When AsBeLi (P6₃/mmc, hexagonal) is calculated with HSE06@PBE, the calculated band gap is 2.03 eV.
We ran rev-vdW-DF2 on AsClNi₂ (P4mm, tetragonal) and found that its formation energy per atom is -0.15 eV/atom.
When barium carbonate (BaCO₃) (Pnma, orthorhombic) is calculated with PBEsol+D3, the hole effective mass m_h* harmonically averaged over directions is 2.286 m0.
We ran MACE-MPA-0 (machine-learned potential) on ScInAlN3 (P3m1) (-2.25% biaxial strain in the (10-10) plane) and found that its energy relative to the unstrained structure is 14.54 meV atom⁻¹ and its average in-plane stress (tensile positive) is -9.782 GPa.